Calculated properties

rev-vdW-DF2 gives solid Ba(C13H25N2)2 (C13H25N2 has SMILES CC(=CC(C)=NC(C)(C)C)[N-]C(C)(C)C) (molecular crystal, space group P21/c, 4 formula units per primitive cell) a mean Ba-N bond length of 2.677 Å, a mean Ba-C bond length of 3.181 Å, a shortest intermolecular H-H contact of 2.13 Å, a shortest intermolecular C-H contact of 2.77 Å, a shortest intermolecular C-C contact of 3.61 Å and a shortest intermolecular Ba-C contact of 4.24 Å.